First-principles data

[PBE surface energies in the Wulff construction] compound ZrN (B1) with nitrogen richness equal to 0.33: share of {100} facets = 99.0 %
[PBE surface energies in the Wulff construction] ordered fcc (L1_2) Al3Sc at a degree of Sc richness of 0.2: share of {100} facets = 31.1 %, share of the leading facets = 40.2 %